| compound | symmetry | theory | resistivity times mean free path [10⁻¹⁶ Ω m²] | resistivity times mean free path, along the best axis [10⁻¹⁶ Ω m²] | resistivity times mean free path, along the worst axis [10⁻¹⁶ Ω m²] | spin polarisation of the current, negative for the minority spin [%] |
|---|---|---|---|---|---|---|
| ordered Zr0.5Ti0.5 | Pmma | DFT (PBEsol) | 12.5 | 12.1 | 13.2 | 0.00 |
| potassium germanide (K3Ge) | P1 | DFT (r2SCAN) | 67.7 | 46.3 | 92.5 | 0.00 |
| HfTaAl6 | I4mm | DFT (r2SCAN) | 16.3 | 13.8 | 25.6 | 0.00 |
| Lu5RhAu9 intermetallic | I4mm | DFT (r2SCAN) | 22.4 | 18.7 | 36.6 | 0.00 |